Simulation summary

formula, symmetry, case, functional, remark, result
wurtzite GaN, P6₃mc, "As substituting for N paired with Li substituting for Ga, charge +1, spin 1/2, about C1 symmetry, nucleus: Ga with 4 N at 1.93 to 1.97 Å and 1 Li at 2.58 Å, 4.12 Å from the atom with the most spin", DD-PBE0 on HSE06 geometries, "a lower, rearranged state exists; the isotropic part lacks core polarization", isotropic ⁶⁹Ga hyperfine coupling a -21.6 MHz; axial ⁶⁹Ga hyperfine coupling b (A∥ = a + 2b) 1.92 MHz
a-InGaZnO₄ at a low density of 4.75 g/cm³, -, "O atom (neighbours Ga at 1.85 Å (which has 4 O), Zn at 1.94 Å (4 O), Zn at 2.00 Å (4 O)), quenched structure 5 without defects, reorganized into a lower-energy form, spectrum broadened by 1 eV, energy scale aligned using the measured ZnO peak", r2SCAN with a full core hole, not checked against measurements; a learned potential made the glass, peak cross-section of the O K-edge absorption (1st of 4 peaks) 1.09 Mb; peak cross-section of the O K-edge absorption (2nd of 4 peaks) 0.83 Mb; peak cross-section of the O K-edge absorption (3rd of 4 peaks) 0.51 Mb; peak cross-section of the O K-edge absorption (4th of 4 peaks) 0.46 Mb
m-HfO₂, -, "Ta substituting for Hf paired with an interstitial N atom, charge -3, spin 1/2, about C1 symmetry, nucleus: N with 1 Ta at 2.10 Å, 3 Hf at 2.12 to 2.23 Å and 1 O at 2.38 Å, part of the defect, 2.1 Å from the atom with the most spin", r2SCAN on HSE06 geometries, -, net spin on the atom (in its Voronoi cell) 0.035 electrons
TiSi2, Cmcm, "Br trapped at a vacancy of Ti, Br next to 8 Si, including the vacancy's formation, Br taken from Br2 gas, removed Ti referred to the pure element", r²SCAN, not checked against measurements, solution energy (without zero-point energy) 7.19 eV; solution energy (with zero-point energy) 7.21 eV
AlH(CH3)2 adsorbed on Al-terminated Al3Ti(110) precovered with 15.0 F per nm², -, 1.4 nm² cell, RPBE//rev-vdW-DF2, the same calculation in rev-vdW-DF2 missed its lab check on clean surfaces; the surface itself rearranges; an adsorbed state may be short-lived; the layer has a lower arrangement that the search missed; may include a further rebuilding of the surface; it binds differently on the clean surface, change in adsorption energy from the clean surface (positive if weaker) 0.65 eV
amorphous In-Ga-Zn oxide (In:Ga:Zn = 3:2:1), -, "O atom (bonded to 1 In, 1 Ga and 1 Zn; 3.15 Å from the defect) at an O vacancy with one H 2.9 Å away (charge -1; as H on metal; the missing O was bonded to 1 In, 1 Ga and 2 Zn; the metals nearest to the vacant site are Ga at 1.7 Å, In at 1.9 Å, Zn at 2.2 Å, Zn at 2.3 Å and In at 3.6 Å)", HSE06 on r2SCAN geometries, "such values missed their lab check; a learned potential made the glass; it may ionize in a larger cell; metals trap two of the electrons, and in HSE06 such forms are almost never as stable as charge +1", quadrupole coupling C_Q of ¹⁷O 4.87 MHz
"Ge(100)-(2×1), with one OH and one H on each dimer, and every OH on the same side of the row", -, "N atom (in C6H18N3Ti; bonded to 2 C and Ti; accepting an H bond from O; one of 3 alike) of the adsorbed product of the step O-H* + Ti(NMe2)4 → O-Ti(NMe2)3* + HNMe2, coverage 0.78 per nm²", HSE06 ΔSCF on r2SCAN+rVV10 geometries, not checked against measurements; the product may have lower forms, core-level N 1s binding-energy shift (relative to N bonded to 2 C and Ti in gaseous Ti(NMe2)4) -0.38 eV
amorphous In-Ga-Zn oxide (In:Ga:Zn = 3:1:1), -, "In atom (with a share of the trapped electrons; neighbours O at 2.13, 2.13 and 2.18 Å; nearest metal Ga at 2.60 Å; 2.73 Å from the defect) at interstitial H (charge -1; as a hydroxyl; nearest metals In at 2.7 Å, In at 2.7 Å, In at 2.7 Å, In at 2.8 Å and Ga at 3.1 Å)", r²SCAN, "a learned potential made the glass; metals trap two of the electrons, and in HSE06 such forms are almost never as stable as charge +1; includes a lasting rearrangement of the glass", gain of s electrons in the atom's sphere (relative to the same atom without the defect) 0.16
monoclinic ZrO₂, P2₁/c, "Ta substituting for Zr paired with an O self-interstitial, charge 0, spin 1/2, about C1 symmetry, nucleus: Zr with 7 O at 2.06 to 2.30 Å, 3.12 Å from the atom with the most spin", DD-PBE0 on HSE06 geometries, this charge is never the stable one; the isotropic part is numerically unsure by about 3 MHz; the isotropic part lacks core polarization, isotropic ⁹¹Zr hyperfine coupling a 5.94 MHz
WBr₅···CH₃CH(CH₃)OH reactant complex on the gas-phase protonolysis pathway to W(CH₃CH(CH₃)O)Br₄ + HBr, -, S = 1/2, PW6B95-D3(BJ)//ωB97X-D3(BJ), not checked against measurements; strong spin-orbit coupling is left out, enthalpy at 298 K relative to the separated reactants -81.4 kJ/mol
"Ru(0001) with 0.25 ML of O in hcp hollows, (2×2)", -, "band of the symmetric C-H stretch of CH3 bonded to Pt (2 modes per cell) at the reacting site after the step Pt(MeCp)Me3 → Pt(MeCp)Me2* + Me*, simulation cell of 1.0 nm²", PBEsol, such values missed their lab check in r2SCAN+rVV10; the product may have lower forms, harmonic wavenumber (intensity-weighted mean) 2915 cm-1
Al8SbAs7, F-43m, "interstitial P, an ordered alloy", r2SCAN with HSE06 band edges, a lower state may be missing; the guest may have taken a host atom's site; a charge may not be stable; a further charge may be stable, highest stable charge 3 e
the aqueous oxidation of the Si-Si bond of SiH(SiH3)(OH)-SiH3 (a cluster model of silicon) by H2SO5, -, "3 further explicit waters, etchant at 1 mol/L, its parts already together, multistep oxidation", PBE0-D3(BJ)/SMD//B3LYP-D4, this method missed its lab check, "Gibbs energy barrier at 25 °C (largest rise from the reactants or any minimum reached first) 77.8 kJ/mol; log10 of the Eyring rate per bond in s⁻¹ (25 °C, 1 mol/L of preassociated etchant) -0.8"
gas-phase dissociative electron attachment e⁻ + Ti(vinyl)(NMe2)3 → Ti(vinyl)(NMe2)2⁻ (rearranged) + NMe2, -, -, ωB97M-V//ωB97X-D3(BJ), not checked against measurements, thermochemical threshold energy at 0 K 3.01 eV
beta-Ga₂O₃, -, "S substituting for O paired with an O vacancy, at O sites with 3 Ga neighbors (average 1.91 Å) and 3 Ga neighbors (average 1.87 Å), spin moment 1 μB in the +1 charge state and 0 μB in the 0 charge state, with the +1 charge state in a metastable structure", HISS, one charge is never the lowest (negative U); the host also self-traps holes; such values missed their lab check, vertical emission energy if radiative (hole capture at charge 0) 1.42 eV; vertical photoionization energy (hole release from charge +1) 4.11 eV
3-atom Pd cluster on α-SiO₂(101) (cristobalite) with a surface F density of 4.9 nm⁻², -, "most favorable adsorption geometry found, cluster unreacted with the surface", PBEsol, the same calculation in r2SCAN+rVV10 missed its lab check; a cluster changed between flat and heaped in this method; the flat form isn't level, energy per atom relative to the bulk metal 2.76 eV; binding energy per atom against free atoms (positive if bound) 1.68 eV
surface-hydroxylated bixbyite-structured Y₂O₃(111) bearing 3.1 bridge-bonded OH per nm², -, "C atom (in CH3O3S; bonded to 3 H and S) of the adsorbed product of the step OH* + MeSO3H → O3SMe* + H2O, areal coverage of 0.52 per square nanometer", r2SCAN ΔSCF on r2SCAN+rVV10 geometries, not checked against measurements; the product may have lower forms, core-level C 1s binding-energy shift (relative to C bonded to 3 H and S in gaseous MeSO3H) -1.34 eV; initial-state part of the C 1s shift (relative to C bonded to 3 H and S in gaseous MeSO3H) -0.42 eV; final-state (screening) part of the C 1s shift (relative to C bonded to 3 H and S in gaseous MeSO3H) -0.92 eV
MoP, P6̄m2, "Ag substituting for P, Δμ_i ≤ 0 and vacancy E_f ≥ 0 as the only bounds on the rich limits, no limits from other compounds", optB86b-vdW on r2SCAN geometries, not checked against measurements, "solution energy (Mo-rich, Ag from bulk Ag) 2.52 eV; solution energy (P-rich, Ag from bulk Ag) 3.90 eV"
BN, F-43m, "B on N's site, charge 0, spin 1, about Cs symmetry, nucleus: B with 3 N at 1.53 to 1.57 Å and 1 B at 1.66 Å, 1.66 Å from the atom with the most spin", r2SCAN on HSE06 geometries, the ground state is unsure; in a test radical the isotropic part was over 25% off the all-electron value, isotropic ¹¹B hyperfine coupling a 27.2 MHz; axial ¹¹B hyperfine coupling b (A∥ = a + 2b) 8.37 MHz
gas-phase dissociative electron attachment e⁻ + Cu(Me-amd)2 → Cu(Me-amd)⁻ (rearranged) + Me-amd, -, "Me-amd: N,N'-dimethylacetamidinato", B2GP-PLYP-D3(BJ)//ωB97X-D3(BJ), not checked against measurements, thermochemical threshold energy at 0 K 1.58 eV
bare Mo(110), -, "surface Mo atom (bonded to H and 10 Mo; level with the adsorbate-free surface's top heavy atom) beside intact adsorbed Ta(NtBu)(NEt2)3, coverage 0.65 per nm²", RPBE ΔSCF on r2SCAN+rVV10 geometries, "its lab check passed, but had no case like this", "core-level Mo 3d5/2 binding energy (from the Fermi level, calibrated to one measured line) 227.62 eV; core-level Mo 3d5/2 binding-energy shift (relative to the substrate's own line) -0.27 eV"
loss of H⁺ and H₂O from [Co(C₂HO₄)(H₂O)₅]²⁺ to give [Co(C₂O₄)(H₂O)₄]⁺ in aqueous solution, -, "ligand, in any protonation state: oxalate", r2SCAN-D4/SMD//B3LYP-D4 with 12 explicit outer waters, the same calculation in ωB97M-V/SMD missed its lab check; the method's mean absolute error on like measurements is 2.6 log units; a structure keeps a stray imaginary mode, pKa at 25 °C -7.3
anatase TiO2 with 1 Pb for Ti and 1 O vacancy in 16 formula units, -, "lowest arrangement found, stress-free, space group Pm, the ideal anatase cell's axes a ≤ b", LDA, the same calculation in r2SCAN+rVV10 missed its lab check, soft-mode share of the ionic permittivity along c 0.36
α-Al₂O₃, -, "La substituting for Al paired with an O vacancy, charge +1, spin 1/2, about C1 symmetry, nucleus: Al with 5 O at 1.78 to 2.00 Å, 2.94 Å from the atom with the most spin", HSE06, the isotropic part lacks core polarization, isotropic ²⁷Al hyperfine coupling a 83.7 MHz; axial ²⁷Al hyperfine coupling b (A∥ = a + 2b) 10.6 MHz
bare MgO(100), -, "ordered monolayer of the thiol C18H38S (R-SH → RS* + H*, R = octadecyl, H* on a surface anion)", r2SCAN+rVV10 on rev-vdW-DF2 geometries, "this kind of calculation missed its lab check; at one density or more, protons moved, so the layer isn't quite the equation's product", "packing density with the lowest energy per molecule (out of 3.25, 3.79 and 4.55) 4.55 molecules/nm²"
"thermal ALD of NiAl on Al-terminated NiAl(100) from Ni(CO)4, then Al(CH3)2Cl, then H2", -, "doses: 10 Pa for 2 s then 100 Pa for 10 s then 100 Pa for 10 s, with 5 s purges", a mean-field microkinetic model on optB88-vdW//rev-vdW-DF2 (worse than guessing on published processes), "this model missed its lab check; growth from the precursor alone may be false; the model has no sink for the precursor's carbon, so any that stays limits growth; saturation is unsure, as dense layers rebuild the surface; no growth of NiAl, with solid C favoured; that may be false, as this functional puts deposition too far uphill; the precursor alone deposits more if its residues can form a compound", net Al growth per cycle (100 °C) 0.00 atoms/nm²; net Ni growth per cycle (100 °C) 0.018 atoms/nm²
the reaction 21/2 [AlH(CH3)2]2(g) + 3 [CuI]3(g) → Cu9Al4(s) + 8 Al(CH3)3(g) + 9 Al(CH3)2I(g) + 21/2 H2(g), -, -, optB88-vdW//rev-vdW-DF2, "this method missed its lab check, putting depositions too far uphill", electronic reaction energy -3.31 eV; reaction free energy with each gas at 1 bar (200 °C) -13.36 eV; reaction free energy with each gas at 1 bar (300 °C) -15.29 eV; reaction free energy with each gas at 1 bar (400 °C) -17.23 eV
ZrCl₄ on clean GaP(110), -, "adsorbed without dissociation, 0.80/nm²", r2SCAN+rVV10, this method missed its lab check, adsorption energy (negative if bound) -1.52 eV
clean (101̄0)-oriented InN surface, -, "neutral Sb atom on N's site, surface supercell of 1.61 nm²", rev-vdW-DF2//r2SCAN+rVV10, r2SCAN+rVV10 missed its lab check, segregation energy from the sixth atomic layer to the top atomic layer (negative if favourable) -3.52 eV; segregation energy from the sixth atomic layer to the second atomic layer (negative if favourable) -1.30 eV; segregation energy from the sixth atomic layer to the fourth atomic layer (negative if favourable) -0.13 eV
reaction W((CH3)3CN)2(N(CH3)2)2(g) + 3 H2(g) → W(s) + 4 HCN(g) + 8 CH4(g), -, -, r2SCAN+rVV10//rev-vdW-DF2, "this method missed its lab check, putting depositions too far uphill", electronic reaction energy 2.74 eV; reaction free energy with each gas at 1 bar (200 °C) -3.50 eV; reaction free energy with each gas at 1 bar (300 °C) -4.72 eV; reaction free energy with each gas at 1 bar (400 °C) -5.92 eV
CoSi, P213, "N migration by the interstitial mechanism, under 1 bar of N2, as if the solution stayed dilute and no compound formed", RPBE + harmonic transition-state theory on rescaled r2SCAN geometries and vibrations, not checked against measurements, log10 of the permeability in atoms/(m s) (100 °C) -36.4; log10 of the permeability in atoms/(m s) (400 °C) -12.3; log10 of the permeability in atoms/(m s) (800 °C) -1.1
indium substituting for hafnium near the interface of amorphous HfO₂ on amorphous InGa₃Zn₂O₈, -, "1.8 Å from interface 1 in a-HfO₂, coordinated by 6 O", HSE06, one site in one model; a metastable level; this method missed its lab check, transition level above valence band of amorphous InGa3Zn2O8 (0/-1) 1.44 eV; transition level below conduction band of amorphous InGa3Zn2O8 (0/-1) 1.42 eV; transition level above valence band of amorphous HfO2 (0/-1) 0.89 eV; transition level below conduction band of amorphous HfO2 (0/-1) 4.66 eV